{"formula": "a-SiO₂ with a surface OH coverage of 4.1 per nm²", "case": "reaction O-H* + Ru(dmpd)2 → O-Ru(dmpd)* + Hdmpd (Ru(dmpd)2 = bis(2,4-dimethylpentadienyl)ruthenium) at a full inhibitor layer of bis(dimethylamino)dimethylsilane (bound by SiMe2(NMe2)2 + H* → SiC4H12N* + C2H7N; 2.1 per nm²), 1.45 nm² cell, gas at 10 Pa", "xc": "transition-state theory on ωB97M-V//r²SCAN+rVV10", "remark": "not checked against measurements; from a constrained structure, not a true saddle; one patch of a glass that a learned potential made; the separated products may be too high; the slab has a lower form; with estimated vibrations", "base-10 logarithm of the per-site net rate in s⁻¹ at 150 °C, assuming no competing reactions": -12.4, "base-10 logarithm of the per-site net rate in s⁻¹ at 250 °C, assuming no competing reactions": -10.3, "base-10 logarithm of the per-site net rate in s⁻¹ at 350 °C, assuming no competing reactions": -8.9}